Calculations on the reaction OctSH → C8H17S* + H* (by S-H scission; OctSH = 1-octanethiol) on OH-terminated amorphous HfO₂ (6.7 OH nm⁻²) (2.39 nm² periodic slab model) with ωB97M-V//r²SCAN+rVV10 (remark: not checked against measurements; one patch of a glass that a learned potential made; the product is barely a minimum) yield a reaction energy from the separated reactants to the adsorbed products of -1.15 eV. With r²SCAN+rVV10, we obtain for the reaction HfCl4 → HfCl3* + Cl* at a full inhibitor layer of aniline (bound by aniline → C6H6N* + ½ H2; 4.0 per nm²) on Ru(0001) + (2×2)-O_hcp at θ = 1/4 (1.76 nm² periodic slab model) (remark: not checked against measurements; includes a rearrangement of the surface; other bonds change too; the inhibitors move aside, over an unknown barrier) a reaction energy from the separated reactants to the adsorbed products of -0.78 eV. With rev-vdW-DF2//r²SCAN+rVV10, we obtain for the reaction CH3S* + H2O → MeSH + OH* at a full inhibitor layer of methanethiol (bound by MeSH → CH3S* + ½ H2; 8.1 per nm²) on bare W(110) (1.48 nm² cell) (remark: r2SCAN+rVV10 missed its lab check on layers' densities and losses) an overall energy change from isolated reactants to isolated products (with annealing of the surface) of 0.55 eV. With HSE06-D3(BJ)//r²SCAN+rVV10, we obtain for the reaction O-H* + RuCpEt(CO)2 → O-RuEt(CO)2* + CpH (RuCpEt(CO)2 = dicarbonyl(cyclopentadienyl)(ethyl)ruthenium) on Co native oxide surface model: wurtzite CoO(0001), 5.7 OH/nm², all bridging (1.40 nm² periodic slab model) (remark: not checked against measurements) a reaction energy from the separated reactants to the adsorbed products of 0.43 eV, an E(separated products) − E(separated reactants) of 0.57 eV and a desorption energy of the gaseous by-product of 0.14 eV. Calculations on the reaction O-H* + MoF6 → O-MoF5* + HF (with that O pulled off the surface in the product's settled form) on OH-terminated amorphous InGaZnO₄ (6.9 OH nm⁻²) (1.16 nm² periodic slab model) with r²SCAN+rVV10 (remark: not checked against measurements; one patch of a glass that a learned potential made; other bonds change too; the slab has a lower form) yield a reaction energy from the separated reactants to the adsorbed products of -1.56 eV, an E(separated products) − E(separated reactants) of -0.54 eV and a desorption energy of the gaseous by-product of 1.02 eV. With HSE06-D3(BJ)//r²SCAN+rVV10, we obtain for the reaction O-H* + RuCp2 → O-Ru(C5H5)* + CpH (RuCp2 = bis(cyclopentadienyl)ruthenium) on hydroxylated rutile SnO₂(110) carrying 4.7 terminal OH per nm² and 4.7 bridging OH per nm² (1.29 nm² periodic slab model) (remark: not checked against measurements; other bonds change too; sensitive to the slab's thickness) a reaction energy from the separated reactants to the adsorbed products of 0.72 eV, an E(separated products) − E(separated reactants) of 1.92 eV and a desorption energy of the gaseous by-product of 1.21 eV. With rev-vdW-DF2//r²SCAN+rVV10, we obtain for the reaction C6H11* + H2O → C6H12O + H* at a full inhibitor layer of 3-hexyne (bound by hexyne + H* → C6H11*; 2.7 per nm²) on amorphous MoO3 with 4.1 OH per nm² (a model of molybdenum's native oxide) (1.46 nm² cell) (remark: r2SCAN+rVV10 missed its lab check on layers' densities and losses; one patch of a glass that a learned potential made) an E(separated products) − E(separated reactants) of 0.58 eV. With ωB97M-V//r²SCAN+rVV10, we obtain for the reaction Ru(EtCp)* + H2 → RuH* + EtCpH on amorphous Al2O3 with 7.2 OH per nm², carrying the product of O-H* + Ru(EtCp)(dmpd) → O-Ru(EtCp)* + Hdmpd (1.11 nm² cell) (remark: not checked against measurements; one patch of a glass that a learned potential made; the reference surface relaxed to a lower form; the slab has a lower form) an E(separated products) − E(separated reactants) of 3.46 eV and an overall energy change from isolated reactants to isolated products (with annealing of the surface) of 3.23 eV. With optB88-vdW//r²SCAN+rVV10, we obtain for the reaction [C2H3O2]* + Ru(EtCp)2 → EtCp* + [C2H3O2]Ru(EtCp)* (Ru(EtCp)2 = bis(ethylcyclopentadienyl)ruthenium) at a full inhibitor layer of acetic acid (bound by AcOH + OH* → C2H3O2* + H2O; 3.8 per nm²), less one molecule per cell, on amorphous RuO₂ film on Ru(0001) bearing 3.8 OH/nm² (model of the native oxide on Ru) (1.57 nm² periodic slab model) (remark: not checked against measurements; a product has no bond to the surface, and might desorb; its electronic state is in doubt; one patch of a glass that a learned potential made; the reference layer relaxed to a lower form) a reaction energy from the separated reactants to the adsorbed products of 1.21 eV. Calculations on the reaction HfCp2Me2 → Hf(C5H5)2Me* + Me* (HfCp2Me2 = bis(cyclopentadienyl)dimethylhafnium) at a full inhibitor layer of 3-hexyne (bound by hexyne → C6H9* + ½ H2; 2.7 per nm²) on bare Cu(111) (1.48 nm² cell) with rev-vdW-DF2//r²SCAN+rVV10 (remark: not checked against measurements; a product has no bond to the surface, and might desorb; the inhibitors move aside, over an unknown barrier) yield a reaction energy from the separated reactants to the adsorbed products of 1.09 eV. Calculations on the reaction N-H* + HfCp(NMe2)3 → N-Hf(C5H5)(NMe2)2* + HNMe2 (HfCp(NMe2)3 = (cyclopentadienyl)tris(dimethylamido)hafnium) on β-Si₃N₄(0001) with a mixed termination of Si-H at 6.0 nm⁻² and NH at 6.0 nm⁻² (1.50 nm² periodic slab model) with rev-vdW-DF2//r²SCAN+rVV10 (remark: not checked against measurements) yield an E(separated products) − E(separated reactants) of 0.21 eV. Calculations on the reaction C4H9S* → C4H8 + SH* at a full inhibitor layer of butanethiol (bound by BuSH → C4H9S* + ½ H2; 5.4 per nm²) on bare Pt(111) (1.67 nm² cell) with optB88-vdW//r²SCAN+rVV10 (remark: r2SCAN+rVV10 missed its lab check on layers' densities and losses; the reference surface relaxed to a lower form) yield a ΔE_r (gaseous product desorbed) of 1.24 eV. Calculations on the reaction Ru(C6H6)(chd·H)* + H2 → RuH(C6H6)* + chd·H2 on amorphous WO3 with 4.1 OH per nm² (a model of tungsten's native oxide), carrying the product of O-H* + Ru(C6H6)(chd) → O-Ru(C6H6)(chd·H)* (1.46 nm² periodic slab model) with optB88-vdW//r²SCAN+rVV10 (remark: not checked against measurements; one patch of a glass that a learned potential made; other bonds change too; the gaseous product is hardly bound there) yield a reaction energy from the separated reactants to the adsorbed products of 0.34 eV. With HSE06-D3(BJ)//r²SCAN+rVV10, we obtain for the reaction Si-H* + GeCl4 → Si-GeCl3* + HCl on Si0.5Ge0.5(100)-(2×1), with one H on each dimer atom (1.22 nm² cell) (remark: not checked against measurements; one random arrangement of the alloy; other bonds change too) a reaction energy from the separated reactants to the adsorbed products of -0.71 eV, an E(separated products) − E(separated reactants) of -0.56 eV and a desorption energy of the gaseous by-product of 0.15 eV. With rev-vdW-DF2//r²SCAN+rVV10, we obtain for the reaction Ru(chd)(CO)3 → C9H7O3Ru* + H* (by C-H scission, on the surface's metal atoms; Ru(chd)(CO)3 = tricarbonyl(1,3-cyclohexadiene)ruthenium) on bare cubic-phase TaN(100) with a distortion (1.54 nm² periodic slab model) (remark: not checked against measurements; a structure isn't fully relaxed; its electronic state is in doubt; other bonds change too; the ideal slab's distortion is peculiar to this cell) a reaction energy from the separated reactants to the adsorbed products of -2.44 eV. Calculations on the reaction HfCl4 → HfCl3* + Cl* at a full inhibitor layer of butanethiol (bound by BuSH → C4H9S* + ½ H2; 5.0 per nm²), less one molecule per cell, on Mo(110), with half a layer of O in threefold hollows (2×1) (1.82 nm² cell) with optB88-vdW//r²SCAN+rVV10 (remark: not checked against measurements; the inhibitors move aside, over an unknown barrier; the reference layer relaxed to a lower form) yield a reaction energy from the separated reactants to the adsorbed products of -0.84 eV. With optB88-vdW//r²SCAN+rVV10, we obtain for the reaction Ru(acac)2(CO)2 → RuC12H14O6* (in which its C bonds to the surface's O; Ru(acac)2(CO)2 = bis(acetylacetonato)dicarbonylruthenium) on hydroxylated monoclinic ZrO₂(1̄11) facet bearing 4.5 bridging OH groups per square nanometer (1.33 nm² periodic slab model) (remark: not checked against measurements) a reaction energy from the separated reactants to the adsorbed products of -1.37 eV. With optB88-vdW//r²SCAN+rVV10, we obtain for the reaction Si-H* + Mo(NtBu)2(NMe2)2 → Si-Mo(NtBu)2(NMe2)* + HNMe2 (Mo(NtBu)2(NMe2)2 = bis(tert-butylimido)bis(dimethylamido)molybdenum) on dimerized Si(100)-(2×1) surface saturated with one H atom per dimer atom (2.36 nm² periodic slab model) (remark: not checked against measurements) an E(separated products) − E(separated reactants) of -0.58 eV. Calculations on the reaction MoO2Cl2 → MoOCl2* + O* at a full inhibitor layer of butanethiol (bound by BuSH → C4H9S* + ½ H2; 6.5 per nm²), less one molecule per cell, on clean NiAl(110) (0.92 nm² periodic slab model) with rev-vdW-DF2//r²SCAN+rVV10 (remark: not checked against measurements; the inhibitors move aside, over an unknown barrier; the reference layer relaxed to a lower form) yield a reaction energy from the separated reactants to the adsorbed products of -2.13 eV. Calculations on the reaction Ge-H* + MoF6 → Ge-MoF5* + HF on dimerized Ge(100)-(2×1) surface saturated with one H atom per dimer atom (1.28 nm² periodic slab model) with HSE06-D3(BJ)//r²SCAN+rVV10 (remark: not checked against measurements) yield an E(separated products) − E(separated reactants) of -0.19 eV. Calculations on the reaction MoOCl4 → MoOCl3* + Cl* (opening one of the surface's Si-O bonds) on α-cristobalite SiO₂(101) slab terminated with chlorine at 4.9 atoms/nm² (1.63 nm² periodic slab model) with r²SCAN+rVV10 (remark: not checked against measurements) yield a reaction energy from the separated reactants to the adsorbed products of 1.45 eV. With r²SCAN+rVV10, we obtain for the reaction O-H* + Ru(dmbd)(CO)3 → O-Ru(CO)3(dmbd·H)* (Ru(dmbd)(CO)3 = tricarbonyl(2,3-dimethylbutadiene)ruthenium) on amorphous Si₂N₂O surface model with NH₂, OH and NH groups at respective areal densities of 1.7, 3.4 and 3.4 nm⁻² (1.18 nm² periodic slab model) (remark: not checked against measurements; its edge-sharing tetrahedra may be unusually reactive; one patch of a glass that a learned potential made; the slab has a lower form) an E(adsorbed products) − E(separated reactants), with the surface annealed of -0.34 eV. Calculations on the reaction [C3H3N2]* + Ru(tmm)(CO)3 → [C3H3N2]Ru(tmm)(CO)2* + CO (Ru(tmm)(CO)3 = tricarbonyl(trimethylenemethane)ruthenium) at a full inhibitor layer of imidazole (bound by imidazole → C3H3N2* + ½ H2; 3.9 per nm²), less one molecule per cell, on clean TiN(100) (1.78 nm² periodic slab model) with rev-vdW-DF2//r²SCAN+rVV10 (remark: not checked against measurements) yield a reaction energy from the separated reactants to the adsorbed products of -0.21 eV and an E(separated products) − E(separated reactants) of -0.44 eV.